formula, case, method, remark, total cross section for ionization by electron impact at 100 eV [Å²], total cross section for ionization by electron impact at 200 eV [Å²], total cross section for ionization by electron impact at 500 eV [Å²], total cross section for ionization by electron impact at 1000 eV [Å²]
gaseous AlH3(PH3), name: trihydrido(phosphine)aluminium, binary-encounter-Bethe (BEB) theory on Hartree-Fock orbitals with an ωB97M-V threshold, not checked against measurements, 8.52, 6.20, 3.40, 2.00
gaseous W(vinyl)F5, name: pentafluoro(vinyl)tungsten, binary-encounter-Bethe (BEB) theory on Hartree-Fock orbitals with an ωB97M-V threshold, not checked against measurements; Hartree-Fock's electronic state may differ from DFT's, 11.9, 10.8, 7.04, 4.47
gaseous AuCl(N2), name: chloro(dinitrogen)gold, binary-encounter-Bethe (BEB) theory on Hartree-Fock orbitals with an ωB97M-V threshold, not checked against measurements; Hartree-Fock's electronic state may differ from DFT's, 11.3, 9.25, 5.60, 3.44
gaseous AsBr3, name: arsenic tribromide, binary-encounter-Bethe (BEB) theory on Hartree-Fock orbitals with an ωB97M-V threshold, not checked against measurements, 14.0, 10.4, 5.79, 3.43
gaseous RhFCl, name: chlorofluororhodium, binary-encounter-Bethe (BEB) theory on Hartree-Fock orbitals with an ωB97M-V threshold, not checked against measurements; Hartree-Fock's electronic state may differ from DFT's, 8.50, 7.16, 4.44, 2.76
gaseous InMeF2, name: difluoro(methyl)indium, binary-encounter-Bethe (BEB) theory on Hartree-Fock orbitals with an ωB97M-V threshold, not checked against measurements, 8.08, 7.23, 4.73, 3.00
gaseous SnFBr3, name: tribromofluorotin, binary-encounter-Bethe (BEB) theory on Hartree-Fock orbitals with an ωB97M-V threshold, not checked against measurements, 13.9, 10.8, 6.20, 3.73
gaseous LaCl3(OH2), name: aquatrichlorolanthanum, binary-encounter-Bethe (BEB) theory on Hartree-Fock orbitals with an ωB97M-V threshold, not checked against measurements; Hartree-Fock's electronic state may differ from DFT's, 16.0, 12.5, 7.21, 4.34